Computed values

| crystal | symmetry | theory | remark | reaction energy for O₂ evolution [eV per molecule] |
|---|---|---|---|---|
| lithium nickelate (LiNiO₂) | Pmmn | r²SCAN+U | the crystal is unstable | 2.01 |